| Formula | Case | Method | ⟨Cr–C⟩ [Å] | Shortest intermolecular oxygen–hydrogen contact distance [Å] | Shortest intermolecular C···C distance [Å] | Shortest intermolecular oxygen–carbon contact distance [Å] | Shortest intermolecular chromium–carbon contact distance [Å] |
|---|---|---|---|---|---|---|---|
| solid Cr(C6H5Cl)(CO)3 (C6H5Cl has SMILES Clc1ccccc1) | molecules packed in space group P212121, Z(primitive) = 4 | rev-vdW-DF2 | 2.089 | 2.33 | 3.35 | 3.15 | 4.01 |